| Crystal | Space group | Case | Functional | Remark | Result |
|---|---|---|---|---|---|
| ordered Mg0.5Hg0.5S | P-4m2 | - | DFT (LDA) | - | electron effective mass m* 0.15 m0 |
| Nb-Fe compound Nb5Fe | P4/mmm | +1.6% (001) biaxial strain | HISS | - | magnetic moment 0.0 μB per atom |
| Ta-Ti-Mo compound TaTi2Mo5 | I4/mmm | - | HISS | without LO-TO splitting | highest Γ-point phonon frequency 309 cm-1 |
| Hf-Fe-Co-Pt compound Hf3FeCo2Pt6 | C2/m | - | HISS | - | magnetic moment 0.5 μB per atom |
| Mo-Al compound Mo3Al | Immm | - | DFT-r2SCAN | - | formation energy -0.1 eV atom⁻¹ |
| Ag2SrSnCl6 (silver strontium tin chloride) | R3 | - | r2SCAN+SOC | - | formation energy -1.4 eV atom⁻¹ |
| SrPdF6 (strontium palladium fluoride) | Fm-3m | +3% biaxial strain in (001), no Poisson relaxation | DFT-PBEsol | - | calculated VBM–CBM gap 2.0 eV |
| BaF6Te | C2/m | - | DFT-PBEsol | - | mean bond length between the Ba site and its 6 nearest neighbours 2.568 Å |